IrPt3 (P4/mmm) / PBEsol+SOC (remark: doubtful) / mean Fermi velocity 2.943 10⁵ m/s
AgGaSe$_2$O$_8$ (C2/m, no. 12) / TASK / calculated band gap 2.42 eV
NaAuF$_4$ (I4/mcm, no. 140) / DFT-PBEsol / calculated band gap 2.16 eV
Ir$_2$Hg$_5$ (C2/m, no. 12) / HISS / density of states within about 0.2 eV of the Fermi level 0.296 states/eV per atom
Co2NiCu3Sn6 (R-3), at 16 GPa / N12 / volume 15.4 Å³/atom
Ta$_4$Mo (C2/m, no. 12) / PET-OMAD-S (machine-learned potential) / energy of formation -0.05 eV/atom
W$_2$CrMo$_3$ (Amm2, no. 38) / DFT-r2SCAN / density of states within about 0.4 eV of the Fermi level 0.585 states/eV per atom / highest zone-centre vibration of the computed cell 288.9 cm⁻¹ / energy of mixing from WCr2 and WMo2 in the I4/mmm structure 35.78 meV/atom
GaAlSSe2 (Cc), -4.5% biaxial strain in the (001) plane / HSE06+BSE / refractive index at 589 nm with excitons 2.800
KAlH2 (Cmcm) / evGW0@r²SCAN / calculated smallest direct gap 2.572 eV
La8AgAuAl2 (I4/mmm) / BLYP / density of states within about 0.4 eV of the Fermi level 1.115 states/eV per atom
Mg$_2$Sc$_2$Zr (I4/mmm, no. 139) / DFT-r2SCAN / lattice constant a 3.258 Å / lattice constant c 22.14 Å / density 3.248 g/cm³ / mean distance to the nearest neighbour 3.154 Å
ordered In$_{0.5}$Al$_{0.5}$S$_{0.5}$Te$_{0.5}$ (Pm, no. 6) / HLE17 / calculated smallest direct gap 1.711 eV